Computed values

crystal & symmetry & system & theory & remark & result \\
\hline
rearranged amorphous Si3N4 with F and NH & - & one impact of a neutral 50 eV Ar atom, incident at 55° from the normal, on a line that passes 0.90 Å from H 0.7 Å above the top and 0.89 Å from N at the top, slab at 0 K & r²SCAN molecular dynamics & not checked against measurements; one trajectory, not a mean; a learned potential made the glass & final translational energy E_f of scattered Ar 8.94 eV; fraction of incident energy retained by the reflected Ar 17.9 %; kinetic energy of the NH ejected from the front 0.60 eV; exit angle of the NH ejected from the front (from the normal) 57 degrees; rotational and vibrational kinetic energy of the NH ejected from the front (as it comes clear) 0.11 eV; polar exit angle θ_f of scattered Ar, measured from the normal 57 degrees \\
amorphous SiO2 carrying 2.1 O-bound trimethylsilyl groups and 2.1 OH on each square nanometer & - & etch step (*O)3Si(OSi(CH3)3) + HF(g) + H2O(g) → (*O)2SiF(OSi(CH3)3) + *OH + H2O(g) (HF breaking the Si-O back bond, with H2O as the proton's relay), at the Si that starts bonded to O at 1.59, O at 1.61, O at 1.65 and O at 1.65 Å, whose 1.61 Å bond breaks, 1.45 nm² cell & r²SCAN+rVV10 & one patch of a glass that a learned potential made; one site of one small amorphous model; the saddle covers only part of the step; charges from the smooth valence density & Bader charge on the reacting Si in the TS 3.25 e; Bader charge on the reacting F in the TS -0.86 e \\
bare monoclinic ZrO2(-111) & - & surface Zr atom (bonded to 6 O, and to C of the adsorbate; 0.7 Å below the adsorbate-free surface's top heavy atom; one of 2 alike) beside the adsorbed product of the step ZnEt* → Zn* + Et* (earlier: ZnEt2 dissociates at its bond to Et), coverage 0.75 per nm² & HSE06 ΔSCF on r²SCAN+rVV10 geometries & its lab check passed, but had no case like this; the product may have lower forms; less sure for a transition metal in a compound & E_B(Zr 3d5/2) − E_B(substrate Zr 3d5/2) -0.52 eV \\
O vacancy close to the Si(110)/SiO2 interface & - & 2.6 Å into the amorphous SiO2 from interface 1, total charge 0, reaction: Si-Si + a free H atom → Si• + H-Si, or a bridge of H & HISS & one path at one site in one model; not checked against measurements & E_a (forward) 1.79 eV; reverse energy barrier 2.99 eV; reaction energy (negative = exothermic) -1.20 eV \\
fluorinated (-111) surface of monoclinic HfO2 with 18.3 F atoms per nm² & - & ligand transfer F* + SiBr4 → Br* + SiFBr3, which hands Br to a top Hf atom (originally bonded to 5 F and 3 O), 1.31 nm² cell & HSE06-D3(BJ)//r²SCAN+rVV10 & not checked against measurements; the starting site has a lower form; the surface is metastable, as it has a lower form & energy of adsorption before the reaction step (negative if bound) -0.70 eV; energy of the adsorbed product state with respect to the separated reactants -0.08 eV; ΔE_rxn (separated reactants → separated products, lowest-energy surface configuration found) -0.13 eV \\
(100) silicon with a 2×1 dimer reconstruction and every dimer atom singly H-terminated & - & etch step (*Si)2(*SiH)Si• + PF5(g) → (*Si)2(*SiH)SiF + PF4(g) (the dangling bond taking F from PF5), 1.18 nm² cell & r²SCAN+rVV10 & this method missed its lab check on barriers; other bonds change too; semilocal DFT tends to lower or remove radicals' barriers & E(TS) − E(adsorbed reactants) 0.43 eV; energy of the transition state with respect to the infinitely separated reactants 0.04 eV; reverse barrier height measured from the adsorbed product state 0.65 eV; effective barrier (largest energy rise from an earlier to a later state along the pathway, including desorption) 0.43 eV \\
Ti5Si3 & P63/mcm & Br_i migration, in the fastest direction, along [001], under 1 bar of Br2, as if the solution stayed dilute and no compound formed & PBEsol + harmonic transition-state theory on rescaled r²SCAN geometries and vibrations & not checked against measurements; one saddle of the network is mostly a move of host atoms, with an assumed prefactor; beyond the dilute limit, so only a formal value & log10 permeability in atoms/(m·s) at 100 °C -12.7; log10 permeability in atoms/(m·s) at 400 °C 0.2 \\
HCl adsorbed on Ni-terminated δ-Ni2Si(100) (axes b < a < c) precovered with 2.9 PF3 per nm² & - & 1.05 nm² cell & RPBE//rev-vdW-DF2 & the same calculation in rev-vdW-DF2 missed its lab check on clean surfaces & E_ad (negative = bound) 0.10 eV \\
clean copper (111) surface & - & ordered monolayer of the alcohol C10H5F17O (R-OH → RO* + ½ H2, R = 1H,1H,2H,2H-perfluorodecyl), 3.04 molecules per nm², 1 per cell & optB88-vdW on rev-vdW-DF2 geometries & not checked against measurements; noisy by about 0.05 eV & work function of the unfunctionalized surface 5.06 eV \\
ceria (CeO2) & Fm-3m & oxygen-site vacancy (V_O), net spin 1 μB at charge +1 and 2 μB at charge 0 & r2SCAN & such values missed their lab check & PL FWHM (0 K, hole capture, initial charge 0) 0.28 eV \\
aqueous equilibrium [Pd(SO4)(H2O)3] + SO4²⁻ ⇌ [Pd(SO4)2(H2O)2]²⁻ + H2O & - & ligand, in any protonation state: sulfate & PBE0-D3(BJ)/SMD//B3LYP-D4 with 12 explicit outer waters & the same calculation in ωB97M-V/SMD missed its lab check; the method's mean absolute error on like measurements is 3.3 log units & log10 of the association constant at 25 °C -2.4 \\
polar orthorhombic (Pca21) HfO2 with Y on 6.25% of the cation sites and V on 6.25% of the cation sites & - & stress-free, one quasi-random Hf28Y2V2O64 cell & r²SCAN+rVV10 & - & direction-averaged clamped-strain static permittivity 33.7; static dielectric constant along the long a axis at fixed strain 40.9; constant-strain static dielectric constant, b-axis component 27.2; ε_33^S (static, polar axis c) 32.9 \\
pristine (10-10) face of AlN & - & ordered monolayer of the carboxylic acid C13H23F3O2 (R-COOH → RCOO* + H*, R = 12,12,12-trifluorododecyl, H* on a surface anion), 2.59 molecules per nm², 2 per cell & rev-vdW-DF2 & this kind of calculation missed its lab check; such tilts were far too large & average angle between the molecular tails and the surface normal 62 degrees \\
O in-diffusion at the Si/Ti-terminated C54-TiSi2(131) surface & - & axes a < b < c, the most weakly bound atom of an adsorbed layer of 5.4 O atoms/nm² (4 per cell), with the others left on the surface, from its most stable site on the surface to that up to 2.15 Å deep & rev-vdW-DF2 + harmonic transition-state theory & not checked against measurements; a lower route may have been missed; the saddle leads to a state with another adatom moved & common logarithm of the first-order rate constant (s⁻¹) at 200 °C -5.1; common logarithm of the first-order rate constant (s⁻¹) at 300 °C -2.0; common logarithm of the first-order rate constant (s⁻¹) at 400 °C 0.2 \\
C interstitial near the nitrided SiO2/4H-SiC interface on the polar (0001) and (000-1) faces & - & 0.6 Å into the amorphous SiO2 from interface 2, the C face, (000-1), of 4H-SiC against nitrided SiO2, bonded to 1 N + 1 O + 1 Si at charge +2, bonded to 1 N + 1 O + 2 Si at charge -2 & HSE06 & one site in one model; one charge is only metastable; includes a wider rearrangement of the stack; this method missed its lab check; includes rebonding & ε_vert(-2 → -1) − E_VBM of 4H-SiC 1.45 eV; reorganization energy in the final charge state, q = -2 → -1 2.13 eV; configuration-coordinate difference ΔQ between the -1 and -2 charge states 16.1 amu^½ Å \\
amorphous InGaZnO4 (cooled at 3 K/ps) & - & Ga atom (bonded to 5 O; 3.99 Å from the defect) at an O vacancy with one H 2.3 Å away (charge -1; as H on metal; the missing O was bonded to 2 In and 1 Ga; the metals nearest to the vacant site are Ga at 1.4 Å, In at 1.8 Å, In at 2.2 Å, Ga at 3.3 Å and Zn at 3.5 Å) & LAK on r²SCAN geometries & such values missed their lab check; a learned potential made the glass; metals trap two of the electrons, and in HSE06 such forms are almost never as stable as charge +1 & ⁷¹Ga quadrupole coupling C_Q (eQV_zz/h) -10.8 MHz \\
reaction AlH3(N(CH3)3)* → AlH3* + N(CH3)3* on Ir(111) precovered with 2.5 Me-amd per nm² & - & 1.61 nm² cell, Me-amd: N,N'-dimethylacetamidinate & rev-vdW-DF2 & this method missed its lab check on clean surfaces' barriers; it may split as it lands; the barrier may be too high, as the path starts above the reactants' lowest state & forward activation barrier from the adsorbed reactant 1.46 eV \\
reaction Ru(CH2CHCHCH2)(PhEt)* → Ru(CH2CHCHCH)(PhEt)* + H* on Ru(0001) precovered with 7.5 H per nm² & - & 1.59 nm² cell, PhEt: ethylbenzene & harmonic transition-state theory on RPBE//rev-vdW-DF2 & a bond is so stretched that an adsorbate may be little more than its pieces; the barrier may be far too high, as the path may not begin at the reactant's lowest pose; may be too fast, as any rise to the separated fragments isn't counted & base-10 logarithm of the forward reaction rate constant in s⁻¹ at 200 °C 4.2; base-10 logarithm of the forward reaction rate constant in s⁻¹ at 300 °C 5.6; base-10 logarithm of the forward reaction rate constant in s⁻¹ at 400 °C 6.6 \\
second intermediate in the aqueous oxidation of the Si-Si bond of Si(OH)3-SiH(SiH3)2 (a cluster model of silicon) by H2O2 & - & 3 further explicit waters, etchant at 1 mol/L, multistep oxidation; at this point: adduct & B3LYP-D4/C-PCM & - & silicon–silicon separation along the bond to the leaving group 2.352 Å \\
amorphous Ga-Zn oxide (Ga:Zn = 5:1) & - & O atom (neighbours Ga at 1.88 Å (which has 4 O), Ga at 1.88 Å (5 O), Ga at 2.05 Å (6 O)), defect-free, quenched sample 2, rearranged to a lower form, 1 eV broadening, energy scale calibrated to ZnO's measured peak & r²SCAN with half a core hole & not checked against measurements; a learned potential made the glass & O K-edge absorption cross section at the 1st of 2 peaks 1.21 Mb; σ_abs at O K-edge peak 2 of 2 0.41 Mb \\
bilayer PbCl2 of CdI2 type with parallel layers in AbC/BcA stacking & - & sites lettered from the bottom, anions in capitals & HSE06 on r²SCAN+rVV10 geometries & not checked against measurements & calculated band gap E_g 4.03 eV \\
cubic rocksalt (B1) AlN with magnesium and hafnium substituting 25% and 25% of the cations, respectively & - & stress-free, one quasi-random Al24Mg12Hf12N48 cell & PBEsol & the same calculation in r2SCAN+rVV10 missed its lab check & energy above the wurtzite phase 31.0 meV per formula unit \\
Fe in place of Ti paired with a vacancy of O at the 180° domain wall on (110) in tetragonal PbTiO3 & - & with a and b clamped to SrTiO3, charge +1, defect at (0.5, 0.5, 0.5) and (0.5, 0.5, 0) of the non-polar parent's cell, one defect per 91 Å² of wall & r²SCAN+rVV10 & - & shortest Fe bond length at the most stable site at the domain wall 1.91 Å; Q_B(Fe), lowest-energy site at the wall 1.80 e; magnetic moment of Fe (at its best place at the wall) 4.01 μB; distance from Fe to its nearest bonded neighbour in the preferred domain 1.94 Å; Bader charge of Fe in its preferred domain 1.80 e; magnetic moment of Fe (in its preferred domain) 4.02 μB \\
the gas-phase insertion Ti(CH3)2Cp2 + SiH2 → Ti(SiH2CH3)(CH3)Cp2 & - & - & ωB97X-D3(BJ) & - & bond length r(Ti–C) (reactant 1, reacting bond) 2.14 Å; BO_Mayer(Ti–C) of the reacting bond in reactant 1 1.11; net charge on the Ti atom in reactant 1 by Hirshfeld partitioning 0.34 e \\